First-principles data

When S on C's site next to interstitial O in 4H-SiC [P63mc] is calculated with HSE06, the net magnetic moment of the defect with charge 0 is 0 μ_B. We ran r²SCAN on the (100) surface of Sr4Hf3O10 [I4/mmm] (ending in Sr4Hf3O10 over Sr4Hf3O10, from the bulk band edges) and found that its conduction band minimum below the vacuum level is 0.40 eV. We ran r²SCAN on the GaAlF6(01-12) surface [R-3] (top layer F, then 2 F, from the bulk band edges) and found that its ionization energy is 12.20 eV. When the (101) surface of Ca2Pt2Ag [Immm] (ending in half a plane of Ag over Ca) is calculated with r²SCAN, the mean tensile surface stress (τ_11 + τ_22)/2 is 1.5 N/m. When v_S in HgZnS2 [Cm] (crystallographic site 2a located at 0.44, 0, 0.78) is calculated with r2SCAN with HSE06 band edges, the (0/+2) defect level above the top of the valence band is 0.78 eV and the (0/+2) defect level below the bottom of the conduction band is 0.74 eV. When In_Zn in CuZn2AlS4 [I-42m] (growth conditions most conducive to defect formation) is calculated with r2SCAN with HSE06 band edges, the defect formation energy of the +1 charge state for E_F at the valence band edge is -0.95 eV and the defect formation energy of the -1 charge state for E_F at the valence band edge is 4.23 eV. We ran r²SCAN on the (011) surface of Ba6Ge5N2 [Pmmn] (ending in half a plane of Ba over Ge) and found that its mean tensile surface stress (τ_11 + τ_22)/2 is 0.3 N/m. When the C16H12CdCl2N4O2(100) surface [C2/c] (top layer H, then H and C, from the bulk band edges) is calculated with r2SCAN+rVV10, the ionization energy is 6.03 eV. When the random-alloy phase of Sn0.5Pt0.5O2 [P4_2/mnm] is calculated with r²SCAN (remark: The cell didn't keep the structure that is given, since the atoms of one kind of site moved 0.13 Å together, so its values are those of a distorted form), the ΔE_f is -1.23 eV/atom. We ran r2SCAN with HSE06 band edges on O_S in cubic disodium sulfide and found that its ZPL position for electron capture by a center of charge +1 is 2.70 eV, its Franck–Condon shift for electron capture at charge +1 is 0.93 eV, its avg. phonon energy (e⁻ capture at q = +1) is 25 meV, its HR factor S, lower limit (e⁻ capture, charge state +1) is 37.8, its classical electron capture barrier ΔE_b (initial charge +1) is 0.84 eV and its peak photon energy emitted if electron capture by the +1 charge state is radiative is 1.77 eV. When Al_Mg in AgMgGaSe3 [Cm] is calculated with r2SCAN+rVV10 with HSE06 band edges, the (0/+1) defect level above the top of the valence band is 1.27 eV and the (0/+1) defect level below the bottom of the conduction band is 0.03 eV. We ran HSE06 on the Ba2BiAlS5(100) surface [Cmc2_1] (top layer Ba2BiAlS5, then Ba2BiAlS5, from the bulk band edges) and found that its conduction band minimum below the vacuum level is 2.48 eV. When the BaLaAgSe3(130) surface [Cmcm] (top layer Ag, then BaSe, from the bulk band edges) is calculated with HSE06, the ionization energy is 4.78 eV. We ran r²SCAN on the (001) surface of NpSi [Cmcm] (ending in Si over 2 Np) and found that its outward shift δz of outer Si atoms with respect to mid-slab is -0.10 Å. When Sb_S in zincblende zinc(II) sulfide is calculated with HSE06, the (+1/+2) defect level above the top of the valence band is 0.22 eV, the (+1/+2) defect level below the bottom of the conduction band is 3.15 eV, the (0/+1) defect level above the top of the valence band is 0.88 eV, the (0/+1) defect level below the bottom of the conduction band is 2.49 eV, the (-1/0) defect level above the top of the valence band is 1.51 eV and the (-1/0) defect level below the bottom of the conduction band is 1.86 eV. When the disodium tellurite(100) surface [P2_1/c] (top layer O, then Na2TeO, from the bulk band edges) is calculated with r²SCAN, the ionization energy is 4.85 eV. When the (001) surface of SmCrS3 [Pnma] (ending in S over Sm) is calculated with r²SCAN (remark: 4f levels left out), the mean tensile surface stress (τ_11 + τ_22)/2 is 0.3 N/m. We ran r²SCAN on the random-alloy phase of TiHfCuSn (50% Ti) [P6_3mc] and found that its mean nearest-neighbour Hf–Sn distance is 3.01 Å. When Cu_i in tetrabasic lead sulfate (Pb5O4(SO4)) is calculated with r2SCAN with HSE06 band edges, the unpaired electron count at charge +2 is 1, the unpaired electron count at charge +1 is 0.00, the unpaired electron count at charge 0 is 1 and the unpaired electron count at charge -1 is 0.00. We ran r²SCAN on the BaPd3Cu2(0001) surface [P6/mmm] (top layer BaCu2, then 3 Pd) and found that its vacuum work function is 3.39 eV. When the CaLaMgZn(100) surface [P4mm] (top layer a half layer of MgZn, then CaLa) is calculated with r²SCAN, the surface energy per unit area is 0.85 J m-2. We ran r2SCAN+rVV10 on the alpha-polonium(110) surface (top layer a half layer of Po, then Po) and found that its mean tensile surface stress (τ_11 + τ_22)/2 is 0.6 N/m. We ran r²SCAN on Nb at infinite dilution in tetragonal SRO [I4/mcm] (remark: it replaces Ru) and found that its solution enthalpy at the solid solubility limit is -0.06 eV and its volume change is 4.0 Å³ per solute atom. We ran HSE06 on a C_Si-F_i pair in zincblende SiGe [F-43m] (ordered arrangement of the alloy atoms) (remark: C_Si–F_i(-1) can rearrange into a lower defect; C_Si(0) can rearrange into a lower defect; F_i can rearrange into a lower defect) and found that its binding energy (Fermi level at the conduction band minimum, positive means attraction) is -0.18 eV.